In2Al6As3Sb5 (R3m), neutral Sb vacancy (site 4 of 5), 48-atom cell by DFT-PBEsol -> average displacement of first-nearest-neighbor atoms away from the defect site -0.502 Å, largest host-atom relaxation distance 0.793 Å
AuFeSr2O6 (R-3, no. 148), (11-20) face, 5.6 Å film by DFT (r2SCAN) (remark: not the ground state) -> mean NN distance 1.943 Å, separation of the film's two opposite outermost atomic planes 5.013 Å, minimum atomic pair distance r_min 1.704 Å
Ga5Ti2 (P4/mbm, no. 127) by DFT-PBEsol -> heat of formation -0.43 eV/atom
InVSbF6 (P3, no. 143), Va_F^{×} center (2-fold site), 27-atom cell by TASK -> net spin magnetisation per cell 8 Bohr magnetons, largest atomic spin magnetic moment 2.733 Bohr magnetons